{"formula": "bare (001) surface of monoclinic HfO2", "case": "surface Hf atom (bonded to 6 O, and to Cl of the adsorbate; 1.1 Å below the adsorbate-free surface's top heavy atom) beside reacted AlCl3 (split into AlCl2 (on Hf and O) and Cl (on Hf)), at a coverage of 0.95/nm²", "xc": "PBEsol ΔSCF on r2SCAN+rVV10 geometries", "remark": "its lab check passed, but had no case like this; the surface is metastable, as it has a lower form; other products may be lower; less sure for a transition metal in a compound", "core-level Hf 4f7/2 binding-energy shift (relative to the substrate's own line) [eV]": 0.15}